Simulation summary

* interstitial H near the interface of GeO2 on Ge(110), 7.7 Å into the Ge from interface 1, bonded to 2 Ge at charge +1, bonded to 1 Ge at charge -1: DFT-r2SCAN (remark: one site in one model; its depth differs with its charge; the same calculation in HSE06 missed its lab check) thermodynamic transition level ε(+1/-1) relative to the Ge valence band maximum 0.19 eV